Q: What does r2SCAN meta-GGA give for MoSi2 in I4/mmm, no. 139 (C11b, tension ∥ [111], all other σij = 0) (remark: past the first instability in r2SCAN)?
A: The minimum acoustic wave modulus ρv_min² (12.5% strain in tension) is 74.7 GPa and the minimum acoustic wave modulus ρv_min² (15% strain in tension) is 34.3 GPa.

Q: What does r2SCAN meta-GGA give for Ta in Im-3m, no. 229 (pure shear stress on the (112) plane in the [-1-11] direction) (remark: past the first instability in r2SCAN)?
A: The stiffness of the softest long-wavelength acoustic mode at a shear strain of 17.5% is 6.9 GPa.